Calculated properties

beta-N4Si3 in No. 176, Pd(Si) defect / r2SCAN with HSE06 band edges / unpaired electrons (charge +1) 1 / unpaired electrons (charge -1) 1 / unpaired electrons (charge -3) 1 / unpaired electrons (charge -4) 0.00
γ0-Li2O4SiZn (010), terminated by LiZnO2 over SiO, from the bulk band edges / HSE06 / electron affinity 1.77 eV
1T-Se2Sn, Pr(Sn) defect / r2SCAN+rVV10 with HSE06 band edges (remark: 4f levels left out) / transition level above valence band (0/-1) 0.42 eV / transition level below conduction band (0/-1) 0.88 eV
rhombohedral ordered ZnTe0.25Se0.75 in No. 160, Li(Zn) defect, site 3a: 0 0 0.75 / r2SCAN+rVV10 with HSE06 band edges / transition level above valence band (0/-1) 0.08 eV / transition level below conduction band (0/-1) 1.44 eV
Co2MnGa0.75Sb0.25 in No. 225, substitutionally disordered alloy / r2SCAN / formation energy -0.21 eV per atom
beta-ZnP2 in P21/c, Ge on P's site, site 4e at 0.08 0.74 0.89 / HSE06 / zero phonon line (hole capture at charge -1) 0.95 eV / relaxation energy (hole capture at charge -1) 0.18 eV / mean phonon energy (hole capture at charge -1) 30 meV / lower bound on the Huang Rhys factor (hole capture at charge -1) 6.1 / classical barrier to nonradiative capture (hole capture at charge -1) 0.81 eV / emission peak if radiative (hole capture at charge -1) 0.77 eV
monoclinic Ca2InNbO6 (10-1) in No. 14, terminated by O over O, O and Ca, from the bulk band edges / HSE06 / ionization energy 7.42 eV
monoclinic Ba2Cd2Cu2S5 in No. 12, Cd(Ba) defect / r2SCAN with HSE06 band edges / emission width at 300 K (hole capture at charge -1) 0.42 eV